Computed values

ωB97M-V//r²SCAN+rVV10 gives the reaction Hf(HCOO)3* + F* + HCOOH(g) → Hf(HCOO)4* + HF(g) at a top Hf atom (originally bonded to 6 F) on HfF$_{4}$(100) (1.52 nm^2 surface supercell) (remark: not checked against measurements; a state may be metastable) a reaction energy of the ligand's uptake of 0.57 eV.

ωB97X-D3(BJ) gives the transition state of the gas-phase protolysis SiH(CH3)3 + HI → SiI(CH3)3 + H2 (singlet path) a magnitude of the imaginary frequency of 474 cm-1, a Si-H distance (additional bond between the two reactants) of 1.87 Å, a Si-H Mayer bond order (additional bond between the two reactants) of 0.22 and a total Hirshfeld charge on the first reactant's atoms of 0.34 e.

B2GP-PLYP-D3(BJ)//ωB97X-D3(BJ) predicts that the electron-induced dipolar dissociation of gaseous RuF(NH$_{2}$) into RuF⁺ and NH$_{2}$⁻ (remark: not checked against measurements) has a thermochemical threshold energy at 0 K of 10.93 eV.

r²SCAN predicts that an O atom (neighbours Zn at 1.90 Å (which has 4 O), In at 2.02 Å (4 O), In at 2.18 Å (6 O); 2.43 Å from the defect) at interstitial H (charge 0; as H on metal; nearest metals Zn at 1.8 Å, In at 2.4 Å, Zn at 2.6 Å, In at 2.7 Å and Zn at 2.8 Å) in amorphous InGaZnO4 of low density (5.24 g/cm³) (remark: a learned potential made the glass; the structure isn't a minimum in HSE06; this form is never the stable one in HSE06) has an isotropic ¹⁷O hyperfine coupling of -23.3 MHz, a principal ¹⁷O hyperfine value (smallest in size) of 5.4 MHz, a principal ¹⁷O hyperfine value (middle in size) of 5.7 MHz and a principal ¹⁷O hyperfine value (largest in size) of -81.2 MHz.

GGA-PBEsol gives the band of the umbrella of CH3 bonded to C (6 modes per cell) at the reacting site after the step O-H* + Mo(NtBu)2(NMe2)2 → O-Mo(NtBu)2(NMe2)* + HNMe2 on hydroxylated α-cristobalite SiO$_{2}$(101) (single silanols, 4.9 OH/nm²) (supercell cross-section 1.6 nm²) (remark: such values missed their lab check in r2SCAN+rVV10; the product may have lower forms) a harmonic wavenumber (intensity-weighted mean) of 1313 cm-1.

r²SCAN+rVV10 gives the etch step (*O)(*Si)(*SiF)SiF + HF(g) → (*O)(*SiF)SiF2 + *SiH (HF breaking the Si-Si back bond; O inserted in one of its back bonds) on F-terminated Si(100)-(2×1) (one F per dimer atom) (supercell cross-section 1.18 nm²) (remark: its k-points omit Γ, so the gap may be too wide) a highest occupied level of the slab (before the step, relative to vacuum) of -6.86 eV and a lowest unoccupied level of the slab (before the step, relative to vacuum) of -5.20 eV.

r²SCAN+rVV10 predicts that the reaction Cu(acac)* + Hacac(g) → Cu(acac)2* + 0.5 H2(g) at the added Cu atom (originally bonded to 3 Cu) on Cu(111) + adatom (1.37 nm^2 surface supercell) (remark: not checked against measurements; crowded by its periodic images) has a reaction energy of the ligand's uptake of -0.67 eV.

PBEsol ΔSCF on r²SCAN geometries gives nitrogen replacing arsenic adjacent to silicon replacing arsenic (NAs–SiAs) in ZB gallium(III) arsenide (charge -1, atom: Ga with 1 N at 2.10 Å, 1 Si at 2.42 Å and 2 As at 2.54 Å, 2.1 Å from the defect) (remark: such values missed their lab check, which had only other elements; one k-point can split like atoms by about 0.3 eV) a core-level Ga 2p binding-energy shift (relative to the perfect crystal) of -0.28 eV.

ωB97M-V//r²SCAN+rVV10 gives ZrCl4 adsorbed on fluorinated bixbyite Y2O3(111), with 3.1 bridging F per nm² (coverage 0.52 per nm², reacted: split into ZrCl3 (on O and Y) and Cl (on Y), 1 Zr-Cl bond opened) (remark: not checked against measurements; other products may be lower) a reactive adsorption energy from the gas (negative if exothermic) of -3.89 eV.

GGA-PBEsol gives PbTiO$_{3}$ with the perovskite structure ((001) film at 0% biaxial strain, space group Amm2, pseudocubic axes a ≤ b, single domain at 0 K and fixed strain) (remark: the same calculation in r2SCAN+rVV10 missed its lab check; the cell is polar, so this may be a frozen ferroelectric's response) a permittivity between fields of ±1 MV/cm (normal to the film) of 267, a polarization induced by 1 MV/cm (normal to the film) of 23.53 μC/cm² and an energy density stored at 1 MV/cm (normal to the film) of 10.57 J/cm³.

HSE gives D022 NbPd$_{3}$ (remark: not checked against measurements) a ballistic conductance per area (across the (001) plane) of 0.403 ×10¹⁵ S/m², a ballistic conductance per area (across the (100) plane) of 0.537 ×10¹⁵ S/m², a ballistic conductance per area (across the (110) plane) of 0.583 ×10¹⁵ S/m², a ballistic conductance per area (across the (101) plane) of 0.513 ×10¹⁵ S/m², a ballistic conductance per area (across the (111) plane) of 0.564 ×10¹⁵ S/m² and a ballistic conductance per area (mean over all planes) of 0.510 ×10¹⁵ S/m².

ωB97M-V//ωB97X-D3(BJ) gives the gas-phase DEA reaction InCl$_{2}$(OSiH$_{3}$) + e⁻ → InCl(OSiH$_{3}$) + Cl⁻ (remark: not checked against measurements) a thermochemical threshold energy at 0 K of 0.12 eV.

LAK on r²SCAN geometries predicts that an O atom (neighbours Ga at 1.87 Å (which has 4 O), Ga at 1.87 Å (4 O), Ga at 1.91 Å (3 O); 3.04 Å from the defect) at an O vacancy holding one H (charge 0; as H on metal; the missing O was bonded to 1 Ga and 3 Zn; nearest metals Ga at 2.0 Å, Zn at 2.0 Å, Zn at 2.3 Å, Zn at 2.6 Å and Ga at 3.5 Å) in amorphous oxide of Ga and Zn in the atomic ratio 1:2 (remark: a learned potential made the glass; this form is never the stable one in HSE06) has a net s spin on the atom (in its PAW sphere) of 0.009 electrons and a net p spin on the atom (in its PAW sphere) of 0.047 electrons.

transition-state theory on rev-vdW-DF2//r²SCAN+rVV10 predicts that the reaction BuPO3H2 → C4H10O3P* + H* (by C-H scission; BuPO3H2 = butylphosphonic acid) on bare (110) face of molybdenum (lateral cell area 1.12 nm², under 10 Pa of gas) (remark: this method missed its lab check on sticking probabilities; with estimated vibrations) has a log10 of the rate constant of the reaction from the adsorbed state in s⁻¹ (250 °C) of 6.9.

PBEsol on r²SCAN geometries gives an aluminum interstitial defect (Al$_{\mathrm{i}}$) in MoC (molybdenum monocarbide) (P-6m2, no. 187) (remark: not checked against measurements) a solution energy (against bulk Al) of 5.73 eV.

r²SCAN predicts that an O atom (bonded to 1 Ga and 3 Zn; 3.48 Å from the defect) at an O vacancy (charge 0; the missing O was bonded to 1 In, 1 Ga and 1 Zn; nearest metals Ga at 1.7 Å, In at 1.8 Å, Zn at 2.5 Å, Zn at 3.3 Å and Zn at 3.5 Å) in amorphous mixed oxide of indium, gallium and zinc in the atomic proportions 1:3:6 (remark: not checked against measurements; a learned potential made the glass; with the core hole its sign may differ) has an initial-state O 1s binding-energy shift (relative to its element's mean in the defect-free film) of 0.13 eV and an initial-state O 1s binding-energy shift (relative to the same atom without the defect) of -0.23 eV.

PBEsol ΔSCF on r²SCAN+rVV10 geometries predicts that an O atom (in CHO2; bonded to C, and to Zr of the surface; one of 2 alike) of reacted HCOOH (split into CHO2 (on Zr) and H (on O)) on clean monoclinic ZrO$_{2}$(-111) slab (adsorption density 0.75 nm⁻²) (remark: not checked against measurements; other products may be lower) has a core-level O 1s binding-energy shift (relative to O bonded to C in gaseous HCOOH) of -1.48 eV.

r²SCAN gives platinum replacing titanium (PtTi) in TiN (titanium mononitride) (Fm-3m, no. 225) (remark: not checked against measurements) a solution energy (against bulk Pt and bulk Ti) of 7.50 eV.

r²SCAN gives wurtzite AlN with Zr on 6.25% of the cation sites and compensating vacancies on 2.08% of the cation sites ((0001) film at -2% biaxial strain, one quasi-random Al44Zr3N48 cell, single domain) (remark: not checked against measurements) a piezoelectric constant e33 of 1.99 C/m², a piezoelectric constant e31 of -0.78 C/m², a piezoelectric constant e15 of -0.42 C/m² and a piezoelectric constant e31,f of a clamped film of -1.43 C/m².

binary-encounter-Bethe (BEB) theory on Hartree-Fock orbitals with an ωB97M-V threshold gives gaseous ZrCl3(NC4H8) (name: trichloro(pyrrolidino)zirconium) (remark: not checked against measurements; Hartree-Fock's electronic state may differ from DFT's) an electron-impact ionization rate coefficient (Maxwellian electrons, kT = 2 eV) of 4e-16 m³/s, an electron-impact ionization rate coefficient (Maxwellian electrons, kT = 3 eV) of 3.7e-15 m³/s, an electron-impact ionization rate coefficient (Maxwellian electrons, kT = 5 eV) of 2.7e-14 m³/s and an electron-impact ionization rate coefficient (Maxwellian electrons, kT = 10 eV) of 1.6e-13 m³/s.

r²SCAN gives (Gd, Ta) co-doped monoclinic ZrO$_{2}$ (P21/c) with 6.25% Gd and 6.25% Ta on the cation sites (unstressed, disorder represented by a single Zr$_{28}$Gd$_{2}$Ta$_{2}$O$_{64}$ quasirandom cell) (remark: not checked against measurements) an energy relative to the polar Pca21 phase of -41.5 meV per formula unit.

ωB97X-D3(BJ) gives gaseous InEt2Cl⁺ (doublet, cation of: chlorodiethylindium) a shortest In-C distance (center to ligand) of 2.124 Å, a longest In-C distance (center to ligand) of 2.460 Å, a In-Cl distance of 2.253 Å, a C-In-C angle of 105 degrees, a smallest C-In-Cl angle of 102 degrees and a largest C-In-Cl angle of 154 degrees.

PW6B95-D3(BJ)//ωB97X-D3(BJ) predicts that the gas-phase protolysis Ni(CH2CHCH2)Cp + CH3OH → Ni(CH3O)Cp + CH3CHCH2 (remark: the same calculation in ωB97M-V missed its lab check on activation energies; spin-contaminated) has an activation enthalpy at 298 K (from separated reactants, singlet path) of 68.9 kJ/mol.

ωB97X-D3(BJ) predicts that gaseous SH(NEt2)⁺ (doublet, cation of: (diethylamido)hydridosulfur) has a S-H distance (center to ligand) of 1.347 Å, a S-N distance of 1.632 Å and a H-S-N angle of 96 degrees.